Calculated properties

Calculations on YLaAl4 (space group F-43m) with AM05 yield a volume of 20.8 Å³/atom.

With hybrid DFT (HSE06), we obtain for tetragonal Li2MgSiS4 (space group I-4) (-2% equibiaxial strain in (001)) a computed smallest direct gap of 4.780 eV, an energy relative to the unstrained cell of 2.358 meV/atom and a mean in-plane stress, positive in tension of -0.932 GPa.

Calculations on A15 Cr3Rh (space group Pm-3n) (+1.5% shear strain between [110] and [001]) with HISS yield a density of states within about 0.2 eV of the Fermi level of 0.730 states/eV per atom.

With DFT (r2SCAN), we obtain for hexagonal TlHgNO3Cl2 (space group P63/mmc) a mean electron mass of 1.21 m_e.